First-principles data

Pt2In in P6_3/mmc (-1% biaxial strain in the (0001) plane) was studied in DFT (LDA), where its density of states within about 0.2 eV of the Fermi level equals 0.288 states/eV per atom.
GeSeTe in Immm (at 1.5 GPa) was studied in r2SCAN+D3(BJ)-ATM, where its density of states within about 0.2 eV of the Fermi level equals 0.200 states/eV per atom.
MoNiCuAl in P4mm was studied in vdW-DF-cx, where its density of states within about 0.2 eV of the Fermi level equals 0.511 states/eV per atom and its mean Fermi velocity equals 4.599 10⁵ m/s.
Within HSEsol+SOC, In3Ag2Co2Sb3 in P3m1 (-3.6% uniaxial strain along [1-100]) is found to have a density of states within about 0.2 eV of the Fermi level of 0.356 states/eV per atom and a uniaxial stress, positive in tension of -2.421 GPa.
Mo2IrGe2 in P4/mbm (on the lattice of Ti2IrGe2) was studied in DFT-r2SCAN, where its density of states within about 0.2 eV of the Fermi level equals 0.945 states/eV per atom.
Ti3Ta7 in C2/m was studied in DFT-r2SCAN, where its density of states within about 0.2 eV of the Fermi level equals 1.579 states/eV per atom.
VCr2Mn3 in P4/mmm (+3.38% shear strain between [001] and [110]) was studied in DFT-PBEsol, where its density of states within about 0.2 eV of the Fermi level equals 1.338 states/eV per atom, its energy relative to the unstrained cell equals 4.409 meV/atom and its shear stress equals 3.803 GPa.
MoW6 in C2/m was studied in optB88-vdW, where its density of states within about 0.2 eV of the Fermi level equals 0.509 states/eV per atom.
ordered CoGa0.8Al0.2 in P4/mmm (-0.75% uniaxial strain along [110]) was studied in DFT (LDA) (remark: doubtful: the average over energy may be far from the value at the Fermi level itself, and can even change the other way), where its density of states within about 0.2 eV of the Fermi level equals 0.640 states/eV per atom.
SnNi3S4 in P-43m was studied in PBEsol+SOC, where its density of states within about 0.2 eV of the Fermi level equals 0.933 states/eV per atom.
W2ReS6 in P-6m2 was studied in DFT-r2SCAN, where its density of states within about 0.2 eV of the Fermi level equals 0.400 states/eV per atom.
Within OFR2, Ta2GaCl6 in C2/m (-1.5% biaxial strain in the (001) plane) is found to have a density of states within about 0.2 eV of the Fermi level of 0.160 states/eV per atom.
ScP in Fm-3m (on the lattice of GaP) was studied in TPSS, where its density of states within about 0.2 eV of the Fermi level equals 0.125 states/eV per atom.
Within revTPSS, Co7Al in Fm-3m is found to have a density of states within about 0.2 eV of the Fermi level of 1.042 states/eV per atom, a spin polarisation near the Fermi level of -61.34 % and a largest spin moment on one atom of 1.690 μB.
Within HSEsol+SOC, CaLaSe2 in P4/mmm (+1.5% biaxial strain in the (001) plane) is found to have a density of states within about 0.2 eV of the Fermi level of 0.254 states/eV per atom, a mean Fermi velocity of 8.877 10⁵ m/s, an energy relative to the unstrained cell of 6.488 meV/atom and a mean in-plane stress, positive in tension of 2.500 GPa.
Within DFT-r2SCAN, Ti3Ta2NbGe4 in Amm2 (+2% biaxial strain in the (001) plane, other dimensions held) is found to have a density of states within about 0.2 eV of the Fermi level of 0.355 states/eV per atom, an energy relative to the unstrained cell of 14.41 meV/atom and a mean in-plane stress, positive in tension of 7.048 GPa.
KRuO3 in R-3 was studied in optB86b-vdW (remark: doubtful: the average over energy may be far from the value at the Fermi level itself, and can even change the other way), where its density of states within about 0.2 eV of the Fermi level equals 0.492 states/eV per atom.
Hf2Ru2SiGe3 in Amm2 was studied in HSE12s+SOC, where its density of states within about 0.2 eV of the Fermi level equals 0.274 states/eV per atom.
hcp cadmium was studied in WC (remark: doubtful), where its density of states within about 0.2 eV of the Fermi level equals 0.278 states/eV per atom and its mean Fermi velocity equals 11.88 10⁵ m/s.
Within r2SCAN-L, MoGa in I4_1/amd is found to have a density of states within about 0.2 eV of the Fermi level of 0.625 states/eV per atom.
RuAgPtNiAl4 in Pmmm was studied in HSE12s, where its density of states within about 0.2 eV of the Fermi level equals 0.206 states/eV per atom.
Within vdW-DF2, Heusler FeCo2Ga is found to have a density of states within about 0.2 eV of the Fermi level of 0.251 states/eV per atom, a mean Fermi velocity of 6.604 10⁵ m/s, a spin polarisation near the Fermi level of 64.42 % and a largest spin moment on one atom of 2.786 μB.
Within DFT-PBEsol, Rh4Ni2Pd3 in Immm is found to have a density of states within about 0.2 eV of the Fermi level of 1.675 states/eV per atom, a spin polarisation near the Fermi level of -2.46 % and a largest spin moment on one atom of 0.769 μB.
Ir7Sb in Fm-3m was studied in rSCAN, where its density of states within about 0.2 eV of the Fermi level equals 0.758 states/eV per atom.